First-principles data

We ran DFT (r2SCAN) on BaSn (Cmcm) and found that its energy below which phonons contribute half of the electrical resistivity at 77 K is 9.3 meV. We ran DFT (r2SCAN) on rock salt LiCl (Fm-3m) and found that its ion-clamped dielectric constant is 2.83, its lattice contribution to the static dielectric constant is 9.43, its refraction index is 1.68, its refractive index anisotropy (Δn) is 0.000, its sub-gap reflectivity R is 0.065 and its electronic polarisability is 3.02 Å³ per formula unit. Experimentally, LiCl (Fm-3m) has an electronic permittivity of 2.7 (NaCl type, infrared reflectivity oscillator fit) and a refractive index of 1.662 (NaCl type, at 589 nm, 291 K). When Zn2SnGeP4 (I-4) is calculated with r2SCAN + SOC, the thermoelectric power of the undoped crystal at 900 K is -65 μV/K. We ran HSE06 + SOC on free carriers (electrons) in BaAs2 (Pc) and found that its peak thermoelectric power factor per relaxation time at 300 K is 5.9 ×10¹⁰ W/(m K² s), its peak thermoelectric power factor per relaxation time at 600 K is 15 ×10¹⁰ W/(m K² s) and its peak thermoelectric power factor per relaxation time at 900 K is 22 ×10¹⁰ W/(m K² s). We ran DFT (r2SCAN) on NZP-type BaZr4(PO4)6 and found that its phonon contribution to the Helmholtz free energy (T = 50 K) is 90 meV/atom, its phonon contribution to the Helmholtz free energy (T = 100 K) is 88 meV/atom, its phonon contribution to the Helmholtz free energy (T = 200 K) is 79 meV/atom, its phonon contribution to the Helmholtz free energy (T = 298 K) is 64 meV/atom, its phonon contribution to the Helmholtz free energy (T = 600 K) is -15 meV/atom and its phonon contribution to the Helmholtz free energy (T = 1000 K) is -170 meV/atom. We ran DFT (r2SCAN) on LiCrSnS4 (Imma) and found that its phonon contribution to the Helmholtz free energy (T = 50 K) is 46 meV/atom, its phonon contribution to the Helmholtz free energy (T = 100 K) is 44 meV/atom, its phonon contribution to the Helmholtz free energy (T = 200 K) is 32 meV/atom, its phonon contribution to the Helmholtz free energy (T = 298 K) is 11 meV/atom, its phonon contribution to the Helmholtz free energy (T = 600 K) is -95 meV/atom and its phonon contribution to the Helmholtz free energy (T = 1000 K) is -293 meV/atom. We ran DFT (r2SCAN) on Ti7SiN8 (Fm-3m) and found that its root-mean-square displacement of Ti along one axis at 0 K is 0.039 Å, its root-mean-square displacement of Si along one axis at 0 K is 0.044 Å and its root-mean-square displacement of N along one axis at 0 K is 0.049 Å. When 1T-MoS2 (P-3m1) is calculated with r2SCAN+rVV10 (remark: has imaginary modes), the phonon ω_min (imaginary modes negative) is -260 cm⁻¹ and the frequency of the highest phonon mode is 409 cm⁻¹. When AlPSe4 (P-42c) (at 300 K) is calculated with r2SCAN+rVV10, the lattice thermal conductivity κL in the a direction is 2.5 W/(m K), the lattice thermal conductivity along the b axis is 2.5 W/(m K) and the lattice thermal conductivity κl in the c direction is 0.57 W/(m K). When electrons in LuHCl (R-3m) is calculated with r2SCAN + SOC (remark: The undoped crystal's own electrons and holes change the coefficient by 10 μV/K or more up to 10²¹ per cm³ at 300 K, up to 10²¹ at 600 K and up to 10²¹ at 900 K, and the second set's often at heavier doping and lower temperature too. Those values hang on the overlap, and on giving electrons and holes the same relaxation time. r2SCAN can close a real gap. HSE06 gives these bands no gap), the thermopower S with 1e+18 carriers/cm³ at 600 K is -32 μV/K, the thermopower S with 1e+19 carriers/cm³ at 600 K is -32 μV/K, the thermopower S with 1e+20 carriers/cm³ at 600 K is -34 μV/K and the thermopower S with 1e+21 carriers/cm³ at 600 K is -37 μV/K. When mobile holes (h⁺) in Ba2Cu2O3 (C2/m) is calculated with HSE06 + SOC, the thermopower S with 1e+18 carriers/cm³ at 600 K is 848 μV/K, the thermopower S with 1e+19 carriers/cm³ at 600 K is 650 μV/K, the thermopower S with 1e+20 carriers/cm³ at 600 K is 452 μV/K and the thermopower S with 1e+21 carriers/cm³ at 600 K is 255 μV/K. When Ba6SnNb4O18 (R-3m) is calculated with hybrid DFT (HSE06), the ion-clamped dielectric constant is 4.28, the refraction index is 2.07, the refractive index anisotropy (Δn) is 0.097, the sub-gap reflectivity R is 0.121 and the electronic polarisability is 51.9 Å³ per formula unit.